First-principles data

According to PBEsol, tetragonal MgZr3N4 in I4/mmm (remark: without LO-TO splitting) has a highest Γ-point phonon frequency of 550 1/cm.

At the SevenNet-l3i5 (machine-learned potential) level, Zr4Ni8AlGaSb2 in C2/m shows a ΔHf of -0.61 eV atom⁻¹.

According to LDA, an orthorhombic V3Mo(001) slab in Cmcm (d_slab = 4.3 Å) (remark: doubtful: it includes the strain energy of another functional's geometry) has a surface energy of 3.02 J/m2.

According to optB88-vdW, V substituting for Nb in 1T-NbSe2 in P-3m1 (1 in 9) (remark: doubtful) has a net spin magnetization integrated over the cell of 2.117 μB.

At the r²SCAN+rVV10 level, Sn substituting for Ge in MgAg2GeS4 in I-4 (1 in 5) shows an energy of substitution of -0.08 eV.

According to SevenNet-0 (machine-learned potential), a neutral Zn vacancy (site 1 of 3) in Hg2Zn3S3Se2 in R3m (40-atom cell, from the pure elements) has an E_f of 2.09 eV.

At the PBEsol level, tetragonal Cs2Ga3 in I4/mmm shows a lowest optical phonon frequency at Γ (imaginary shown as negative) of 24.25 1/cm.

According to evGW0@r²SCAN, monoclinic Ba2LaNbO6 in C2/m has a calculated widest band gap in the vicinity of the Fermi level of 4.679 eV and a calculated E_LUMO − E_HOMO of 4.679 eV.

According to PBEsol, Ca8CuNi3 in Pm has a N(E) within ~0.4 eV of EF of 0.766 states/eV per atom and a ΔH_mix relative to Ca2Ni (Pnma) and Ca2Cu (Pnma) of -0.942 meV/atom.

At the PBEsol level, orthorhombic Zn2Mg2S3Se in Pmm2 shows a bulk modulus K of 64 GPa.

At the r²SCAN+rVV10 level, a neutral Sn-on-Al antisite in orthorhombic SnAl2O4 in Ama2 (42-site supercell, all Δμ = 0 relative to the elemental phases) shows an E_f of 5.78 eV.

At the r²SCANh level, a Sb atom occupying a S lattice site in tetragonal Ga2S2Te in I41md (1 out of 12) (remark: doubtful: a missing or small moment may come from starting with too little spin, or none) shows a calculated widest band gap in the vicinity of the Fermi level of 1.925 eV, a net spin magnetization integrated over the cell of 0.000 μB and a maximum spin magnetic moment on a single atom of 0.000 μB.